r2SCAN gives interstitial H (charge -1; with two electrons trapped on metals) in amorphous InGaZnO₄ with a low mass density of 5.53 g cm⁻³ (remark: not checked against measurements; a learned potential made the glass; without the cell's charged background, about 0.2 eV higher per unit of positive charge; with the core hole its sign may differ; some sites may ionize in a larger cell; some sites aren't minima in HSE06; most sites include a lasting rearrangement of the glass; most sites are probably less stable than at charge +1) an initial-state O 1s binding-energy shift (averaged over the O other than a hydroxyl's within 4 Å of the defect, relative to the same atoms without it, mean over 32 sites) of -0.09 eV, an initial-state O 1s binding-energy shift (averaged over the O other than a hydroxyl's within 4 Å of the defect, relative to the same atoms without it, lowest of 32 sites) of -0.35 eV and an initial-state O 1s binding-energy shift (averaged over the O other than a hydroxyl's within 4 Å of the defect, relative to the same atoms without it, highest of 32 sites) of 0.19 eV.

r2SCAN gives an O atom (bonded to 1 Ga and 3 Zn; to 1 Ga and 2 Zn without the defect; 2.63 Å from the defect) at interstitial H (charge -1; as H on metal; nearest metals Zn at 1.6 Å, Zn at 1.7 Å, Ga at 2.3 Å, Zn at 2.8 Å and In at 3.1 Å) in amorphous In-Ga-Zn oxide (In:Ga:Zn = 1:3:6) (remark: not checked against measurements; a learned potential made the glass; usually not the lowest form at this charge; without the cell's charged background, about 0.2 eV higher per unit of positive charge; with the core hole its sign may differ) an initial-state O 1s binding-energy shift (relative to its element's mean in the defect-free film) of -0.45 eV and an initial-state O 1s binding-energy shift (relative to the same atom without the defect) of -0.23 eV.

r2SCAN gives an O atom (bonded to 1 In, 1 Ga and 1 Zn; 2.66 Å from the defect) at interstitial H (charge -1; as H on metal; nearest metals Zn at 1.7 Å, Zn at 1.7 Å, Ga at 2.5 Å, Zn at 3.0 Å and Ga at 3.2 Å) in amorphous 1:1:2 indium-gallium-zinc oxide (remark: not checked against measurements; a learned potential made the glass; usually not the lowest form at this charge; without the cell's charged background, about 0.2 eV higher per unit of positive charge; with the core hole its sign may differ) an initial-state O 1s binding-energy shift (relative to its element's mean in the defect-free film) of -0.28 eV and an initial-state O 1s binding-energy shift (relative to the same atom without the defect) of -0.38 eV.

r2SCAN predicts that an O atom (neighbours Zn at 1.99 Å (which has 5 O), In at 2.01 Å (4 O), In at 2.07 Å (5 O); 2.66 Å from the defect) at an O vacancy holding one H (charge +1; as H on metal; the missing O was bonded to 2 In and 1 Ga; nearest metals Ga at 1.6 Å, In at 2.1 Å, In at 2.9 Å, In at 3.1 Å and Ga at 3.2 Å) in amorphous 4:2:3 indium-gallium-zinc oxide (remark: not checked against measurements; a learned potential made the glass; without the cell's charged background, about 0.2 eV higher per unit of positive charge; with the core hole its sign may differ) has an initial-state O 1s binding-energy shift (relative to its element's mean in the defect-free film) of -0.35 eV and an initial-state O 1s binding-energy shift (relative to the same atom without the defect) of -0.58 eV.